formula  theory  remark  barrier height from the separately adsorbed reactants [eV]
the reaction MoOCl4* + H* → MoOCl3* + HCl* on Si-terminated tetragonal MoSi2(112)  optB88-vdW//rev-vdW-DF2  the same calculation in rev-vdW-DF2 missed its lab check; the surface itself rearranges; further bonds break past the saddle  2.13